Calculated properties

HSE06 run on tetragonal LaYAl2 [P4/mmm, tetragonal] finished: bulk modulus B0 = 59 GPa